First-principles data

1. hydroxylated (001) face of anatase-phase TiO2 bearing 4.7 terminal OH groups per square nanometer, Ti atom (in I3Ti; bonded to 3 I, and to 2 O of the surface) of the adsorbed product of the step O-H* + TiI4 → O-TiI3* + HI, adsorbed at an areal density of 0.78/nm²: r2SCAN ΔSCF on r2SCAN+rVV10 geometries (remark: its lab check passed, but had no case like this; the real surface's full reconstruction is left out; the product may have lower forms; less sure for a transition metal in a compound) Ti 2p3/2 binding energy shift relative to the substrate peak -1.15 eV, initial-state contribution to the Ti 2p3/2 core-level shift relative to the substrate peak -0.81 eV, final-state contribution to the Ti 2p3/2 core-level shift relative to the substrate peak -0.34 eV